tetragonal Nb2CrN3 (I4/mmm, No. 139) was studied in PBE (remark: not the ground state), where its total magnetic moment per atom equals 0.46 μ_B/atom.

Within PBE, rhombohedral Ti2Zr3Pb5O15 (R3m, No. 160) ((0001)-plane biaxial strain: +2.4%) is found to have an electron band mass of 1.04 m_e.